First-principles data

* TaMnGa [Imma]: r2SCAN mean Bader charge (Ta) 0.58 e, mean Bader charge (Mn) -0.07 e, mean Bader charge (Ga) -0.51 e
* ScPd<sub>2</sub>Bi [Fm-3m]: r2SCAN energy of formation -0.68 eV per atom
* Ba<sub>2</sub>RhZnN [P2<sub>1</sub>/m]: r2SCAN+rVV10 colour CIELAB (L*) 69, colour CIELAB (a*) 1, colour CIELAB (b*) -1, colour CIELAB (C*) 1
* Y<sub>3</sub>Pt<sub>2</sub>Ag [Cmmm]: r2SCAN computed band gap 0.00 eV
* Ti<sub>6</sub>Sn<sub>2</sub>N [P-3m1]: r2SCAN elastic constant (C11) 204 GPa, elastic constant (C12) 115 GPa, elastic constant (C13) 76.2 GPa, elastic constant (C33) 239 GPa, elastic constant (C44) 49.9 GPa, elastic constant (C14) -29.7 GPa
* Ag3InTiS4 [P-43m]: r2SCAN+rVV10 mean electron mass 1.20 electron masses
* La<sub>3</sub>NiRh<sub>2</sub>In<sub>2</sub>Sn [Amm2]: r2SCAN nearest neighbours (Ni–Sn) 2.70 Å, nearest neighbours (Ni–In) 2.78 Å, nearest neighbours (Rh–Sn) 2.90 Å, nearest neighbours (La–Rh) 3.05 Å
* GaSi2HS [R3m]: r2SCAN + spin-orbit coupling valence spin splitting 0.00 meV, conduction spin splitting 0.00 meV
* CaAg<sub>2</sub>GaS<sub>4</sub> [I-42m]: r2SCAN shear modulus 20.5 GPa, Young's modulus 55.2 GPa, Poisson ratio 0.35, density 4.51 g/cm³, hydrostatic bulk modulus 57.6 GPa, universal anisotropy index 1.0
* SrCuIn [P2<sub>1</sub>/m]: r2SCAN mean Bader charge (Sr) 1.26 e, mean Bader charge (Cu) -0.57 e, mean Bader charge (In) -0.69 e
* Rb<sub>2</sub>NaPuCl<sub>6</sub> [P2<sub>1</sub>/c]: r2SCAN+U energy above hull 15 meV/atom, density 3.50 g/cm³
* La<sub>3</sub>Pd<sub>2</sub>Pt<sub>7</sub> [R-3m]: r2SCAN nearest neighbours (Pt–Pt) 2.70 Å, nearest neighbours (Pd–Pt) 2.74 Å, nearest neighbours (La–Pt) 3.10 Å, nearest neighbours (La–Pd) 3.14 Å